Simulation summary

formula	symmetry	functional	remark	result
Ta2Ru2SbAs	Pm	r²SCAN	-	bulk modulus B0 198 GPa
Hf4SiTe5	C2/m	r2SCAN+rVV10	-	unscreened Drude plasma frequency ħω_p 2.78 eV; lowest principal unscreened plasma frequency 1.68 eV; energy of the lowest plasmon mode 17.98 eV; solar absorptivity of the opaque material 57 %; luminous transmittance T_lum for a 10 nm thin film 33 %; width of the hyperbolic frequency range 0.16 eV
IrPtSn2	Pmma	r²SCAN	-	density of states at the Fermi level 0.37 per eV per atom
Fe4PdAl5	P4/mmm	r²SCAN	-	largest sphere-integrated spin magnetic moment 2.21 μB
ScCu2Ga2	Immm	r²SCAN	-	Sc 3d projected DOS at the Fermi level (states/eV per Sc atom) 0.68; Cu 3d projected DOS at the Fermi level (states/eV per Cu atom) 0.10; Ga 4s projected DOS at the Fermi level (states/eV per Ga atom) 0.036; Ga 4p projected DOS at the Fermi level (states/eV per Ga atom) 0.27
La3Mg3IrAu2	P-62m	r²SCAN	-	width of the hyperbolic frequency range 0.00 eV; avg. Im ε_inter for λ from 800 to 2500 nm 37
cubic potassium metaantimonate	-	r²SCAN	-	valence-band separation Ev1 − Ev2 0.00 eV
NaBaP	P-62m	r2SCAN+rVV10	-	electron effective mass m* 0.44 m_0
ZrPd5Al4	P4/mmm	r²SCAN	-	average volume per atom 15.0 Å^3/atom
NaLi2Np2O7	I4/mmm	HSE06	-	calculated E_gap 0.00 eV
NaTbF4	I4_1/amd	r2SCAN shifted to the HSE06 gap	4f levels left out	direct absorption onset at α = 1 μm⁻¹ 9.63 eV; calculated absorption edge offset above Eg 0.41 eV; direct absorption onset at α = 10 μm⁻¹ 10.05 eV; absorption coefficient at 589 nm from direct transitions 0.00 per μm; ideal solar cell efficiency η (thickness L = 0.5 μm, direct absorption) 0.0 %
palladium sulfite	P2_1/m	r2SCAN+rVV10	-	shear modulus μ 23.9 GPa; Young's modulus 61.7 GPa; Poisson's ratio 0.29; volumetric mass density 4.44 g/cc; incompressibility K 29.9 GPa; Ranganathan–Ostoja-Starzewski anisotropy index 19